At the optB88-vdW//rev-vdW-DF2 level, the reaction Ru(cymene)(chd)* → Ru(cyclo[C(CH(CH3)2)CHCHC(CH2)CHCH])(chd)* + H* on Ru(0001) precovered with 5.7 NH per nm² (1.59 nm² cell, chd: 1,3-cyclohexadiene, cymene: p-cymene) (remark: the same calculation in rev-vdW-DF2 missed its lab check on clean surfaces' barriers; it binds differently on the clean surface) shows an ETS(covered) − ETS(clean), both relative to the gas phase of 0.89 eV.